DFT results

Compound  Space group  Case  Theory  Remark  Result
alpha-aluminum oxide  R3̄c, No. 167  magnesium replacing aluminum, q = -1, without phonon-carrier scattering, orientational average  PBEsol (partly with r2SCAN force constants) + T-matrix and Boltzmann transport  the same calculation in r2SCAN missed its lab check on dopants that give free carriers; the defect's scattering is probably a little low  lattice thermal conductivity at 300 K for a defect concentration of 1 × 10¹⁷ cm⁻³ 36.5 W m-1 K-1; lattice thermal conductivity at 300 K for a defect concentration of 1 × 10¹⁸ cm⁻³ 36.4 W m-1 K-1; κL at 300 K with 1 × 10¹⁹ defects/cm³ 36.3 W m-1 K-1; lattice thermal conductivity κL (300 K, 1e20 defects/cm³) 35.1 W m-1 K-1; phonon thermal conductivity at 300 K and a defect density of 1 × 10²¹ cm⁻³ 28.8 W m-1 K-1
bixbyite indium(III) oxide  Ia3̄, No. 206  zinc replacing indium, In(C2) site, q = -1, without phonon-carrier scattering  PBEsol (partly with r2SCAN force constants) + T-matrix and Boltzmann transport  the same calculation in r2SCAN missed its lab check on dopants that give free carriers; the defect's scattering is probably a little low  lattice thermal conductivity at 300 K for a defect concentration of 1 × 10¹⁷ cm⁻³ 12.8 W m-1 K-1; lattice thermal conductivity at 300 K for a defect concentration of 1 × 10¹⁸ cm⁻³ 12.8 W m-1 K-1; κL at 300 K with 1 × 10¹⁹ defects/cm³ 12.7 W m-1 K-1; lattice thermal conductivity κL (300 K, 1e20 defects/cm³) 12.3 W m-1 K-1; phonon thermal conductivity at 300 K and a defect density of 1 × 10²¹ cm⁻³ 9.77 W m-1 K-1
4H-silicon carbide  -  iron replacing carbon, 4H phase, quasicubic C site, charge-neutral, Fe displaced into an interstitial–vacancy-like configuration, defect density 1e20 cm⁻³  HSE06 (partly with r2SCAN force constants) + T-matrix and Boltzmann transport  the same calculation in r2SCAN missed its lab check; from a small supercell, whose images affect the defect strongly  300 K lattice thermal conductivity k⊥c 168 W m-1 K-1; lattice thermal conductivity along the c axis at 300 K 155 W m-1 K-1
MgO (magnesium oxide)  -  niobium replacing magnesium, +3 charge state, 1 × 10²⁰ defects per cm³, excluding phonon scattering by free carriers  HSE06 (partly with r2SCAN force constants) + T-matrix and Boltzmann transport  the same calculation in r2SCAN missed its lab check on dopants that give free carriers; the defect's scattering is probably a little low  lattice thermal conductivity (T = 300 K, boundary mean free path Λb = 20 nm) 14.9 W m-1 K-1; lattice thermal conductivity (T = 300 K, boundary mean free path Λb = 100 nm) 22.2 W m-1 K-1; lattice thermal conductivity (T = 300 K, boundary mean free path Λb = 1000 nm) 29.7 W m-1 K-1
C (carbon)  Fd3̄m, No. 227  nitrogen at an interstitial site, +1 charge state, 1 × 10²⁰ defects per cm³, excluding phonon scattering by free carriers  PBEsol (partly with r2SCAN force constants) + T-matrix and Boltzmann transport  the same calculation in r2SCAN missed its lab check on dopants that give free carriers; from a small supercell, whose images affect the defect strongly; the force constants are rough  lattice thermal conductivity at 300 K with defect scattering from force-constant changes only (defect mass neglected) 732 W m-1 K-1
zinc-blende GaAs  F-43m  P on As's site, neutral, 1e20 defects/cm³  HSE06 (partly with r2SCAN force constants) + T-matrix and Boltzmann transport  the same calculation in r2SCAN missed its lab check  lattice thermal conductivity at 300 K with defect scattering from the mass difference only 41.7 W m-1 K-1; κ_lat at 300 K with the defect modeled as a pure force-constant perturbation 45.3 W m-1 K-1
ZnInGaO4  R3m  vacancy on O's site, ordered model, (3 Ga + 1 Zn)-coordinated O site, charge +2, no free-carrier scattering, 1e20 defects/cm³, averaged over directions  PBEsol (partly with r2SCAN force constants) + T-matrix and Boltzmann transport  the same calculation in r2SCAN missed its lab check on dopants that give free carriers; the defect's scattering is probably a little low; the change in the bonds probably reaches beyond the atoms calculated; the real, disordered material conducts heat much less well; a lower structure may have been missed; this charge state may not be the stable one  lattice thermal conductivity (T = 300 K, boundary mean free path Λb = 20 nm) 4.53 W m-1 K-1; lattice thermal conductivity (T = 300 K, boundary mean free path Λb = 100 nm) 7.63 W m-1 K-1; lattice thermal conductivity (T = 300 K, boundary mean free path Λb = 1000 nm) 12.9 W m-1 K-1
Si (silicon)  -  substitutional erbium dopant, defect charge +1, Er in a relaxed off-site position, scattering by free carriers excluded  r2SCAN + T-matrix and Boltzmann transport  this method missed its lab check on dopants that give free carriers; rough, as it's largely extrapolated to long waves; rough, as its electronic state depends on the k-points; sensitive to a small gap between the defect's levels  phonon thermal conductivity at 300 K and a defect density of 1 × 10²¹ cm⁻³ 12.5 W m-1 K-1
beta-gallium(III) oxide  -  magnesium replacing gallium, Ga_oct site, charge state -1, n_def = 1 × 10²⁰ cm⁻³, scattering by free carriers not included, isotropic average  HSE06 (partly with r2SCAN force constants) + T-matrix and Boltzmann transport  the same calculation in r2SCAN missed its lab check on dopants that give free carriers  lattice thermal conductivity at 300 K with defect scattering from the mass difference only 15.8 W m-1 K-1
zinc blende boron arsenide  -  nickel replacing boron, q = -1, 2 unpaired spins, without phonon-carrier scattering  r2SCAN + T-matrix and Boltzmann transport  this method missed its lab check on dopants that give free carriers; leaves out scattering by the defect's spin or reorientation  lattice thermal conductivity at 300 K for a defect concentration of 1 × 10¹⁷ cm⁻³ 1410 W m-1 K-1; lattice thermal conductivity at 300 K for a defect concentration of 1 × 10¹⁸ cm⁻³ 1150 W m-1 K-1; κL at 300 K with 1 × 10¹⁹ defects/cm³ 459 W m-1 K-1; lattice thermal conductivity κL (300 K, 1e20 defects/cm³) 90.4 W m-1 K-1
Ge (germanium)  -  substitutional chromium dopant, defect conc. 1E20/cm3, q = -1, 3 unpaired e⁻, excl. free-carrier scattering  r2SCAN + T-matrix and Boltzmann transport  this method missed its lab check on dopants that give free carriers; leaves out scattering by the defect's spin or reorientation  lattice thermal conductivity at 300 K with defect scattering from the mass difference only 58.8 W m-1 K-1; κ_lat at 300 K with the defect modeled as a pure force-constant perturbation 22.5 W m-1 K-1
AlAs (aluminum arsenide)  -  magnesium replacing aluminum, -1 charge state, 1 × 10²⁰ defects per cm³, excluding phonon scattering by free carriers  HSE06 (partly with r2SCAN force constants) + T-matrix and Boltzmann transport  the same calculation in r2SCAN missed its lab check on dopants that give free carriers  lattice thermal conductivity at 300 K with defect scattering from the mass difference only 99.5 W m-1 K-1